Simulation summary

BaCaAg₂As₂ (P3̄m1)
functional: GW (G0W0 from HSE06)
theoretical band gap Eg: 0.5 eV

Sn₄S₆TeSe (Pm)
functional: r2SCAN+D3(BJ)
enthalpy of formation: -0.4 eV/atom

MgScIn₆ (P4/mmm)
functional: HSE06
theoretical band gap Eg: 0.0 eV

YAl₂Ga₆ (P6/mmm)
functional: PET-OMat-S (machine-learned potential)
average volume per atom: 19 Å³/atom

GaAl₂P₃ (Cc)
functional: HSE06
average volume per atom: 20 Å³/atom

NiLi₂CuO₄ (P2/m)
functional: BEEF-vdW
average volume per atom: 9 Å³/atom

rhombohedral BiAlO₃ (R3c)
functional: PBEsol
enthalpy of formation: -2.2 eV/atom

La2NiZnO6 (R-3)
functional: r2SCAN
enthalpy of formation: -2.6 eV/atom

Ta₅Bi (Cmmm), same cell size and shape as Zr₅Bi
functional: r2SCAN+D3(BJ)
electronic density of states near the Fermi level (within about 0.2 eV): 1.067 states/eV per atom

KLuO2 (P63/mmc)
functional: AM05
average volume per atom: 15 Å³/atom

ordered Sn₀.₃₇₅Ge₀.₃₁₂₅Si₀.₃₁₂₅ (P3m1), biaxially strained by +1% in the (0001) plane
functional: PBEsol
E_strained − E_unstrained: 2.106 meV per atom
⟨σ∥⟩ (tension positive): 1.394 GPa

LiAsO₂ (P4/nmm)
functional: HSE06
theoretical band gap Eg: 1.9 eV

WB₂ (R3̄m)
functional: HSE03
electronic density of states near the Fermi level (within about 0.2 eV): 0.120 states/eV per atom
arithmetic mean of the Voigt and Reuss shear moduli: 263.0 GPa
Young's modulus E in the Hill approximation: 623.9 GPa
second-order elastic constant C11: 588.8 GPa
second-order elastic constant C12: 192.9 GPa
second-order elastic constant C13: 120.3 GPa

InGa2Al3Sb6 (R3)
functional: PBEsol
enthalpy of formation: -0.1 eV/atom

Y₂Co₅P₂ (P4/mmm)
functional: PBEsol
total magnetic moment per atom: 0.1 μ_B/atom

Mg₂SnSiAs₄ (I4̄), biaxially strained by -1% in the (100) plane
functional: BLYP+D3(BJ)
harmonic average of the effective mass of holes over crystal directions: 0.254 m_0